| Formula | Space group | Functional | Result |
|---|---|---|---|
| SrCu2GaAl2 | Cmcm | DFT (r2SCAN) | mean Sr Bader volume 19.8 Å3; mean Cu Bader volume 19.7 Å3; mean Ga Bader volume 21.2 Å3; mean Al Bader volume 14.3 Å3 |
| Ra$_4$Pd | P2/m | r2SCAN+rVV10 | mean Ra Bader volume 61.6 Å3; mean Pd Bader volume 43.1 Å3 |
| Nb$_8$V$_2$W | C2/m | DFT (r2SCAN) | mean Nb Bader volume 17.4 Å3; mean V Bader volume 14.0 Å3; mean W Bader volume 21.0 Å3 |
| Ca2ScNi9 | R-3m | DFT (r2SCAN) | mean Ca Bader volume 12.1 Å3; mean Sc Bader volume 11.2 Å3; mean Ni Bader volume 14.3 Å3 |
| ScGaMoO$_6$ | P4$_2$nm | DFT (r2SCAN) | mean Sc Bader volume 8.3 Å3; mean Ga Bader volume 7.0 Å3; mean Mo Bader volume 8.4 Å3; mean O Bader volume 12.6 Å3 |
| CsBe$_4$(BO$_3$)$_3$ | Pnma | DFT (r2SCAN) | mean Cs Bader volume 33.6 Å3; mean Be Bader volume 1.4 Å3; mean B Bader volume 1.6 Å3; mean O Bader volume 15.2 Å3 |
| AuSc$_5$Se$_4$ | I4/m | DFT (r2SCAN) | mean Au Bader volume 33.4 Å3; mean Sc Bader volume 11.4 Å3; mean Se Bader volume 29.3 Å3 |
| Sr$_2$CaInN | P4/mmm | r2SCAN+rVV10 | mean Sr Bader volume 21.0 Å3; mean Ca Bader volume 16.0 Å3; mean In Bader volume 56.5 Å3; mean N Bader volume 21.9 Å3 |
| CaNiRuB$_2$ | I$\bar{4}$m2 | DFT (r2SCAN) | mean Ca Bader volume 13.3 Å3; mean Ni Bader volume 12.5 Å3; mean Ru Bader volume 17.5 Å3; mean B Bader volume 12.6 Å3 |
| TiFeSn | Pnma | DFT (r2SCAN) | mean Ti Bader volume 11.8 Å3; mean Fe Bader volume 15.2 Å3; mean Sn Bader volume 23.2 Å3 |
| CaMg$_5$Sb$_4$ | P$\bar{3}$m1 | r2SCAN+rVV10 | mean Ca Bader volume 15.2 Å3; mean Mg Bader volume 7.5 Å3; mean Sb Bader volume 54.3 Å3 |
| Nb$_4$CoNi | P4/mcc | DFT (r2SCAN) | mean Nb Bader volume 16.1 Å3; mean Co Bader volume 14.2 Å3; mean Ni Bader volume 14.6 Å3 |
| transjordanite (Ni$_2$P) | - | DFT (r2SCAN) | mean Ni Bader volume 9.8 Å3; mean P Bader volume 13.0 Å3 |
| Cs$_2$Li$_2$NpSe$_4$ | C2/m | r2SCAN+rVV10 | mean Cs Bader volume 37.6 Å3; mean Li Bader volume 3.7 Å3; mean Np Bader volume 20.6 Å3; mean Se Bader volume 39.2 Å3 |
| Na$_3$In$_3$CrO$_8$ | R$\bar{3}$m | r2SCAN+U | mean Na Bader volume 8.1 Å3; mean In Bader volume 12.1 Å3; mean Cr Bader volume 6.9 Å3; mean O Bader volume 15.1 Å3 |
| Ba$_6$Rh$_2$Cu | C2/m | r2SCAN+rVV10 | mean Ba Bader volume 44.0 Å3; mean Rh Bader volume 40.5 Å3; mean Cu Bader volume 38.2 Å3 |
| TbNi4Cd | F-43m | DFT (r2SCAN) | mean Tb Bader volume 14.9 Å3; mean Ni Bader volume 13.2 Å3; mean Cd Bader volume 16.8 Å3 |
| Rb$_2$MnSbF$_6$ | I4/mmm | r2SCAN+U | mean Rb Bader volume 28.0 Å3; mean Mn Bader volume 9.6 Å3; mean Sb Bader volume 23.7 Å3; mean F Bader volume 16.8 Å3 |
| Tl$_2$ZnCl$_4$ | P2$_1$/m | r2SCAN+rVV10 | mean Tl Bader volume 30.6 Å3; mean Zn Bader volume 11.9 Å3; mean Cl Bader volume 30.2 Å3 |
| Hf2NiGa3 | Cm | DFT (r2SCAN) | mean Hf Bader volume 15.0 Å3; mean Ni Bader volume 15.4 Å3; mean Ga Bader volume 17.1 Å3 |
| LaNiRh | P-6m2 | DFT (r2SCAN) | mean La Bader volume 21.2 Å3; mean Ni Bader volume 16.9 Å3; mean Rh Bader volume 22.6 Å3 |
| SrCaAu$_2$ | Amm2 | DFT (r2SCAN) | mean Sr Bader volume 20.0 Å3; mean Ca Bader volume 15.7 Å3; mean Au Bader volume 37.0 Å3 |
| PbMnI4 | C2/m | r2SCAN+U+rVV10 | mean Pb Bader volume 26.4 Å3; mean Mn Bader volume 14.1 Å3; mean I Bader volume 47.2 Å3 |
| NbWSi | Pnma | DFT (r2SCAN) | mean Nb Bader volume 14.3 Å3; mean W Bader volume 16.9 Å3; mean Si Bader volume 15.3 Å3 |